Simulation summary

According to r²SCAN, a (11-20)-oriented surface of BaCu2Se2 (P-3m1) (6.3 Å film) has an IP of 3.4 eV.
At the LDA level, a (001)-oriented surface of pyrite-type PbO2 (10.8 Å film) shows an IP of 7.9 eV.
According to HSE06, the (001) surface of CdGa2GeO6 (C2/c) (10.5 Å film) has an IP of 8.0 eV.
At the WC level, the (010) surface of Be2Zn3SSe4 (Cm) (5.7 Å film) shows an IP of 5.9 eV.
According to r²SCAN+SOC, a (010)-oriented surface of ordered In0.6Al0.4P (C2/m) (3.7 Å film) has an IP of 4.9 eV.
At the HSE06 level, a (110) film of Ga2PAs (about 10 Å thick) shows an IP of 5.2 eV.
At the HISS level, a (100)-oriented surface of ordered InP0.4As0.6 (C2) (19.0 Å film) shows an IP of 5.1 eV.
According to rVV10, an isolated sheet of AlOCl (Pca2_1) (2 layers) has an IP of 8.1 eV.